Calculations on Hf3CuCo2 [P-3m1] with PET-OMat-S (machine-learned potential) yield a bulk modulus of 145 GPa.
Calculations on TiMnFePt [F-43m] with DFT (r2SCAN) (remark: doubtful) yield a bulk modulus of 157 GPa.
Calculations on CdSbSe2Cl [C2/m] with hybrid DFT (HSE06) yield a bulk modulus of 23 GPa.
With rigid-ion Morse (force field), we obtain for ZrCa5BaO8 [Immm] a bulk modulus of 90 GPa.
With DFT (r2SCAN), we obtain for Sr4Al6O12S [I-43m] a bulk modulus of 90 GPa.
Calculations on Mn2Al7 [C2/m] with PET-OMat-S (machine-learned potential) yield a bulk modulus of 110 GPa.
With PET-OMat-S (machine-learned potential), we obtain for Pd4Ni4PtFeTi2 [P1] a bulk modulus of 181 GPa.
Calculations on NiCoHfSi2 [Cccm] with MACE-MPA-0 (machine-learned potential) yield a bulk modulus of 172 GPa.
Calculations on SnCdMg2Se4 [Pmm2] with MACE-MPA-0 (machine-learned potential) yield a bulk modulus of 55 GPa.
Calculations on Ga3In2P4Sb [R3m] with PET-MAD-S 1.6 (machine-learned potential) yield a bulk modulus of 65 GPa.
Calculations on Cs3KRb2O6 [Imm2] with SevenNet-l3i5 (machine-learned potential) yield a bulk modulus of 17 GPa.
With PET-OMAD-S (machine-learned potential), we obtain for CuSbN2 [I-42d] a bulk modulus of 135 GPa.
Calculations on SnInAl2Cu2Sc2 [Cmmm] with PET-MAD-S 1.6 (machine-learned potential) yield a bulk modulus of 85 GPa.
Calculations on Sr2SH2 [P-3m1] with vdW-DF-cx yield a bulk modulus of 43 GPa.
Calculations on W3NbS7Te [P3m1] with GFN1-xTB (tight binding) yield a bulk modulus of 65 GPa.
Calculations on Ru2PdCu3Fe6 [P4/mmm] with PET-OMat-S (machine-learned potential) yield a bulk modulus of 158 GPa.